oxygen [P4<sub>1</sub>2<sub>1</sub>2], at 2 gigapascals; r²SCAN+D3(BJ); total magnetic moment per atom 1.00 Bohr magnetons per atom
BaAl<sub>2</sub>PbO<sub>6</sub> [R-3]; N12; wavenumber of the lowest-lying optical phonon at the Brillouin zone centre (negative if imaginary) 71.89 1/cm
ZnPbTi<sub>4</sub>N<sub>2</sub> [P-6m2], (0001)-plane biaxial strain: +1.6%, cell clamped out of plane; DFT (PBEsol); electronic density of states near the Fermi level (within about 0.2 eV) 0.594 states/eV per atom; strain energy 6.937 meV/atom; avg. in-plane stress (+ = tension) 5.001 GPa
AgAl<sub>2</sub>S<sub>4</sub> [P-42m], +1% equibiaxial strain in (001); HISS; electronic density of states near the Fermi level (within about 0.2 eV) 0.515 states/eV per atom; strain energy 1.375 meV/atom; avg. in-plane stress (+ = tension) 0.878 GPa
CdPtF<sub>6</sub> [P-31c], lattice fixed to that of ZnPtF<sub>6</sub>; r2SCAN meta-GGA; conduction-band effective mass 1.92 m₀
beta-tin(II) sulfide [Cmcm]; rev-vdW-DF2; computed lowest direct band-gap energy E<sub>dir</sub> 0.614 eV [lab value: SnS (orthorhombic, Pnma): smallest direct gap 1.3 eV]
MgLi2SnS4 [I-42m]; r2SCAN meta-GGA; formation energy per atom -1.23 eV per atom
Nb<sub>2</sub>MoS<sub>8</sub> [C2/m]; HSE06 hybrid DFT; computed electronic band gap 0.00 eV
In<sub>5</sub>PSb<sub>4</sub> [I-4], at 3 gigapascals; DFT (PBEsol); elastic constant C<sub>44</sub> 29.88 GPa; Poisson's ratio (Voigt–Reuss–Hill average) 0.335; longitudinal sound velocity v<sub>l</sub> (polycrystalline) 3.897 km/s; transverse sound velocity v<sub>t</sub> of the polycrystalline aggregate 1.942 km/s; elastic Debye temperature θ<sub>D</sub> 207.1 K
WMo2O8 [P-3m1], +1% biaxial strain in the (001) plane; r²SCAN+rVV10; computed electronic band gap 0.00 eV
Pb6H18F2N2Pd [C2/m]; mBEEF; computed electronic band gap 1.39 eV
Hg<sub>3</sub>Zn<sub>3</sub>Se<sub>4</sub>Te<sub>2</sub> [P3m1], +2% equibiaxial strain in (0001); r2SCAN meta-GGA; ε<sub>⊥</sub> (normal to the (0001) plane) -1.489 %